{"compound": "W₆Ta₅Ti", "space_group": "Immm, no. 71", "method": "r²SCAN", "Ti 3d PDOS per atom integrated over occupied states": 2.8, "Ti 3d-band center vs. EF (occupied states) [eV]": -1.42, "Ta 5d PDOS per atom integrated over occupied states": 4.0, "Ta 5d-band center vs. EF (occupied states) [eV]": -2.13, "W 5d PDOS per atom integrated over occupied states": 5.0, "W 5d-band center vs. EF (occupied states) [eV]": -1.98}
{"compound": "In₆Ni₄Ba", "space_group": "I4̄2m, no. 121", "method": "r²SCAN", "In 5p PDOS per atom integrated over occupied states": 2.2, "In 5p-band center vs. EF (occupied states) [eV]": -2.84}
{"compound": "C₁₄H₁₀ClN₃Pt", "space_group": "C2/c, no. 15", "method": "r2SCAN+rVV10", "H 1s PDOS per atom integrated over occupied states": 0.7, "occupied H 1s band center relative to the valence band maximum [eV]": -6.62, "Cl 3p PDOS per atom integrated over occupied states": 5.6, "occupied Cl 3p band center relative to the valence band maximum [eV]": -2.38}
{"compound": "RhMgSr₂O₆", "space_group": "I4/m, no. 87", "method": "r²SCAN", "Rh 4d PDOS per atom integrated over occupied states": 6.4, "occupied Rh 4d band center relative to the valence band maximum [eV]": -4.92, "O 2p PDOS per atom integrated over occupied states": 5.1, "occupied O 2p band center relative to the valence band maximum [eV]": -2.11}
{"compound": "Ag14ZnSb", "space_group": "Amm2", "method": "r²SCAN", "Sb 5p PDOS per atom integrated over occupied states": 3.9, "Sb 5p-band center vs. EF (occupied states) [eV]": -3.98}
{"compound": "Bi₂PtFeHf₂", "space_group": "I4̄2d, no. 122", "method": "r²SCAN", "Bi 6s PDOS per atom integrated over occupied states": 1.6, "occupied Bi 6s band center relative to the valence band maximum [eV]": -11.81, "Bi 6p PDOS per atom integrated over occupied states": 3.5, "occupied Bi 6p band center relative to the valence band maximum [eV]": -3.65}
{"compound": "CrSbSe₄O₁₂", "space_group": "P2₁/c, no. 14", "method": "r2SCAN+U", "Se 4p PDOS per atom integrated over occupied states": 2.1, "occupied Se 4p band center relative to the valence band maximum [eV]": -5.46, "O 2p PDOS per atom integrated over occupied states": 4.8, "occupied O 2p band center relative to the valence band maximum [eV]": -3.41}
{"compound": "Y₄N₃S", "space_group": "R3̄m, no. 166", "method": "r²SCAN", "Y 4d PDOS per atom integrated over occupied states": 1.6, "Y 4d-band center vs. EF (occupied states) [eV]": -3.79, "N 2p PDOS per atom integrated over occupied states": 4.2, "N 2p-band center vs. EF (occupied states) [eV]": -3.72, "S 3p PDOS per atom integrated over occupied states": 4.7, "S 3p-band center vs. EF (occupied states) [eV]": -5.04}
{"compound": "Mg4Rh3Cu", "space_group": "I4/mmm", "method": "r²SCAN", "Rh 4d PDOS per atom integrated over occupied states": 8.9, "Rh 4d-band center vs. EF (occupied states) [eV]": -1.86, "Cu 3d PDOS per atom integrated over occupied states": 9.8, "Cu 3d-band center vs. EF (occupied states) [eV]": -3.00}
{"compound": "Bi₂YCs₃", "space_group": "Ibam, no. 72", "method": "r2SCAN+rVV10", "Cs 5p PDOS per atom integrated over occupied states": 6.0, "occupied Cs 5p band center relative to the valence band maximum [eV]": -9.88, "Y 4d PDOS per atom integrated over occupied states": 1.8, "Bi 6s PDOS per atom integrated over occupied states": 1.7, "occupied Bi 6s band center relative to the valence band maximum [eV]": -9.60, "Bi 6p PDOS per atom integrated over occupied states": 4.4}
{"compound": "Pd₃RhBa₈", "space_group": "C222, no. 21", "method": "r²SCAN", "Ba 5p PDOS per atom integrated over occupied states": 6.0, "Ba 5p-band center vs. EF (occupied states) [eV]": -14.09, "Rh 4d PDOS per atom integrated over occupied states": 9.1, "Rh 4d-band center vs. EF (occupied states) [eV]": -1.66, "Pd 4d PDOS per atom integrated over occupied states": 9.7, "Pd 4d-band center vs. EF (occupied states) [eV]": -2.72}
{"compound": "DyNiO3", "space_group": "Pnma", "method": "r2SCAN+U", "Dy 5d PDOS per atom integrated over occupied states": 1.2, "Dy 5d-band center vs. EF (occupied states) [eV]": -3.61, "Ni 3d PDOS per atom integrated over occupied states": 8.1, "Ni 3d-band center vs. EF (occupied states) [eV]": -3.78, "O 2p PDOS per atom integrated over occupied states": 5.0, "O 2p-band center vs. EF (occupied states) [eV]": -3.06}
{"compound": "ordered KIn₀.₅Ga₀.₅O₂", "space_group": "I4̄, no. 82", "method": "r²SCAN", "K 3p PDOS per atom integrated over occupied states": 5.9, "occupied K 3p band center relative to the valence band maximum [eV]": -11.82, "In 5s PDOS per atom integrated over occupied states": 0.6, "occupied In 5s band center relative to the valence band maximum [eV]": -4.24, "In 5p PDOS per atom integrated over occupied states": 0.8, "occupied In 5p band center relative to the valence band maximum [eV]": -2.15}
{"compound": "CaNiO₅As", "space_group": "P2₁2₁2₁, no. 19", "method": "r2SCAN+U", "O 2p PDOS per atom integrated over occupied states": 5.0, "occupied O 2p band center relative to the valence band maximum [eV]": -3.32}
{"compound": "AlCoFeNb", "space_group": "F4̄3m, no. 216", "method": "r²SCAN", "Nb 4d PDOS per atom integrated over occupied states": 4.4, "Nb 4d-band center vs. EF (occupied states) [eV]": -3.06, "Fe 3d PDOS per atom integrated over occupied states": 6.9, "Fe 3d-band center vs. EF (occupied states) [eV]": -1.96, "Co 3d PDOS per atom integrated over occupied states": 7.8, "Co 3d-band center vs. EF (occupied states) [eV]": -2.56}
{"compound": "Bi₄Ba₈O₁₇", "space_group": "Cm, no. 8", "method": "r²SCAN", "Ba 5p PDOS per atom integrated over occupied states": 5.9, "occupied Ba 5p band center relative to the valence band maximum [eV]": -11.60, "Bi 6s PDOS per atom integrated over occupied states": 1.2, "occupied Bi 6s band center relative to the valence band maximum [eV]": -8.97, "Bi 6p PDOS per atom integrated over occupied states": 1.2, "occupied Bi 6p band center relative to the valence band maximum [eV]": -4.12}
{"compound": "CeBeSc2N4", "space_group": "Cmcm", "method": "r²SCAN", "Ce 5d PDOS per atom integrated over occupied states": 1.6, "occupied Ce 5d band center relative to the valence band maximum [eV]": -3.08, "Ce 4f PDOS per atom integrated over occupied states": 0.9, "occupied Ce 4f band center relative to the valence band maximum [eV]": -1.68, "Sc 3d PDOS per atom integrated over occupied states": 1.4, "occupied Sc 3d band center relative to the valence band maximum [eV]": -2.51}
{"compound": "C₁₅H₇FO₂", "space_group": "P1̄, no. 2", "method": "r2SCAN+rVV10", "C 2p PDOS per atom integrated over occupied states": 2.6, "occupied C 2p band center relative to the valence band maximum [eV]": -5.00, "H 1s PDOS per atom integrated over occupied states": 0.7, "occupied H 1s band center relative to the valence band maximum [eV]": -5.83, "O 2p PDOS per atom integrated over occupied states": 4.4, "occupied O 2p band center relative to the valence band maximum [eV]": -4.45}
{"compound": "La₂Y₂CBi₂", "space_group": "I4/mmm, no. 139", "method": "r2SCAN+rVV10", "La 5d PDOS per atom integrated over occupied states": 2.1, "La 4f PDOS per atom integrated over occupied states": 0.2, "La 4f-band center vs. EF (occupied states) [eV]": -1.83, "Y 4d PDOS per atom integrated over occupied states": 2.0, "C 2p PDOS per atom integrated over occupied states": 3.2, "C 2p-band center vs. EF (occupied states) [eV]": -2.37}
{"compound": "CePtGe", "space_group": "Pmmn", "method": "r²SCAN", "Ge 4s PDOS per atom integrated over occupied states": 1.4, "Ge 4s-band center vs. EF (occupied states) [eV]": -8.79, "Ge 4p PDOS per atom integrated over occupied states": 2.8, "Ge 4p-band center vs. EF (occupied states) [eV]": -2.96}
{"compound": "C₁₈H₂₀", "space_group": "P1̄, no. 2", "method": "r2SCAN+rVV10", "C 2p PDOS per atom integrated over occupied states": 3.1, "occupied C 2p band center relative to the valence band maximum [eV]": -4.45, "H 1s PDOS per atom integrated over occupied states": 0.7, "occupied H 1s band center relative to the valence band maximum [eV]": -5.04}
{"compound": "HfPu₂K₂Se₆", "space_group": "C2/m, no. 12", "method": "r2SCAN+rVV10", "K 3p PDOS per atom integrated over occupied states": 6.0, "occupied K 3p band center relative to the valence band maximum [eV]": -14.10, "Pu 6d PDOS per atom integrated over occupied states": 2.0, "Pu 5f PDOS per atom integrated over occupied states": 5.3, "occupied Pu 5f band center relative to the valence band maximum [eV]": -0.60, "Hf 5d PDOS per atom integrated over occupied states": 2.5}
{"compound": "Sn₂Tl₂Si₂O₇", "space_group": "P3̄m1, no. 164", "method": "r²SCAN", "Tl 6s PDOS per atom integrated over occupied states": 1.8, "occupied Tl 6s band center relative to the valence band maximum [eV]": -3.42, "Tl 6p PDOS per atom integrated over occupied states": 0.6, "occupied Tl 6p band center relative to the valence band maximum [eV]": -3.56, "Sn 5s PDOS per atom integrated over occupied states": 1.4, "occupied Sn 5s band center relative to the valence band maximum [eV]": -4.13}
{"compound": "Rh₆Y₂SiB", "space_group": "Fm3̄m, no. 225", "method": "r²SCAN", "B 2p PDOS per atom integrated over occupied states": 2.3, "B 2p-band center vs. EF (occupied states) [eV]": -4.63}
{"compound": "SnInIrSr", "space_group": "R3m, no. 160", "method": "r²SCAN", "Sn 5s PDOS per atom integrated over occupied states": 1.4, "Sn 5s-band center vs. EF (occupied states) [eV]": -7.73, "Sn 5p PDOS per atom integrated over occupied states": 2.9, "Sn 5p-band center vs. EF (occupied states) [eV]": -3.09}
{"compound": "C13H8Br3CuN2O", "space_group": "Pc", "method": "r2SCAN+rVV10", "C 2p PDOS per atom integrated over occupied states": 2.6, "occupied C 2p band center relative to the valence band maximum [eV]": -6.14, "O 2p PDOS per atom integrated over occupied states": 3.9, "occupied O 2p band center relative to the valence band maximum [eV]": -6.91, "Br 4p PDOS per atom integrated over occupied states": 5.2, "occupied Br 4p band center relative to the valence band maximum [eV]": -3.64}
{"compound": "Pu₃HgTl₂O₁₂", "space_group": "P1̄, no. 2", "method": "r2SCAN+U", "Pu 6d PDOS per atom integrated over occupied states": 1.6, "occupied Pu 6d band center relative to the valence band maximum [eV]": -3.54, "Pu 5f PDOS per atom integrated over occupied states": 4.8, "occupied Pu 5f band center relative to the valence band maximum [eV]": -1.89, "O 2p PDOS per atom integrated over occupied states": 4.4, "occupied O 2p band center relative to the valence band maximum [eV]": -2.31}
{"compound": "CuBiS", "space_group": "Pnma, no. 62", "method": "r²SCAN", "Bi 6s PDOS per atom integrated over occupied states": 1.9, "Bi 6s-band center vs. EF (occupied states) [eV]": -11.36, "Bi 6p PDOS per atom integrated over occupied states": 2.9, "Bi 6p-band center vs. EF (occupied states) [eV]": -3.49, "Cu 3d PDOS per atom integrated over occupied states": 9.7, "Cu 3d-band center vs. EF (occupied states) [eV]": -2.60}
{"compound": "NbY₂C₂", "space_group": "C2/c, no. 15", "method": "r²SCAN", "Y 4d PDOS per atom integrated over occupied states": 1.9, "Nb 4d PDOS per atom integrated over occupied states": 3.9, "C 2p PDOS per atom integrated over occupied states": 3.3, "C 2p-band center vs. EF (occupied states) [eV]": -2.79}
{"compound": "MoGa₂CaO₆", "space_group": "C2/c, no. 15", "method": "r2SCAN+U", "Ga 4s PDOS per atom integrated over occupied states": 0.5, "occupied Ga 4s band center relative to the valence band maximum [eV]": -6.99, "Ga 4p PDOS per atom integrated over occupied states": 0.8, "occupied Ga 4p band center relative to the valence band maximum [eV]": -4.81, "Mo 4d PDOS per atom integrated over occupied states": 3.7, "occupied Mo 4d band center relative to the valence band maximum [eV]": -3.64}
{"compound": "Sn₃NiLa₂", "space_group": "Cm, no. 8", "method": "r²SCAN", "La 5d PDOS per atom integrated over occupied states": 2.3, "La 5d-band center vs. EF (occupied states) [eV]": -2.10, "La 4f PDOS per atom integrated over occupied states": 0.2, "La 4f-band center vs. EF (occupied states) [eV]": -1.46, "Ni 3d PDOS per atom integrated over occupied states": 8.9, "Ni 3d-band center vs. EF (occupied states) [eV]": -1.76}
{"compound": "InCuPtMg", "space_group": "F4̄3m, no. 216", "method": "r²SCAN", "In 5p PDOS per atom integrated over occupied states": 2.9, "In 5p-band center vs. EF (occupied states) [eV]": -3.66}